Computed values

- amorphous MoO3 with 4.1 OH per nm² (a model of molybdenum's native oxide) versus amorphous SiO2 with 4.1 OH per nm², initial uptake of (ethylcyclopentadienyl)(pyrrolyl)ruthenium with no inhibitor, precursor at 10 Pa: transition-state theory on optB88-vdW//r²SCAN+rVV10 (no better than guessing on published processes) (remark: r2SCAN+rVV10 missed its lab check on sticking probabilities; first steps on ideal surfaces, not a film's selectivity; one patch of a glass that a learned potential made; the limits are for a further step that takes 1 s or no time; the slab has a lower form; this approach missed its lab check on selectivity; uptake on SiO2 is rough; uptake on oxidised Mo is rough) lower limit of log10(uptake rate on oxidized Mo / uptake rate on SiO2) at 250 °C 0.0, upper limit of log10 of the uptake rate on oxidised Mo over that on SiO2 at 250 °C 2.4